Compound  Space group  Case  Functional  Result  measured
anatase TiO2  I41/amd  (110) surface, 6.7 Å film  r²SCAN  EA 4.23 eV  TiO2 (anatase, I41/amd): electron affinity = 4.2 eV
TaNbAsP  Imm2, #44  neutral Ta-on-Nb antisite defect (TaNb), 36-atom simulation cell, with respect to the elemental phases  r2SCAN+rVV10  defect formation energy 0.27 eV  -